First-principles data

phoenicochroite (Pb2CrO5), compare: mixture
functional: PBEsol against the same mixture relaxed again
energy above the competing phase assemblage at the GGA-PBEsol level: -315 meV/atom

AlB2-type TaB2 (P6/mmm), compare: mixture
functional: PBEsol against the same mixture relaxed again
energy above the competing phase assemblage at the GGA-PBEsol level: 32 meV/atom

Ga2Hf5N3 (gallium hafnium nitride) (R-3m), compare: mixture
functional: PBEsol against the same mixture relaxed again
energy above the competing phase assemblage at the GGA-PBEsol level: 18 meV/atom

CaPd4Te2 (calcium palladium telluride) (P42/mnm), compare: mixture
functional: PBEsol against the same mixture relaxed again
energy above the competing phase assemblage at the GGA-PBEsol level: -1 meV/atom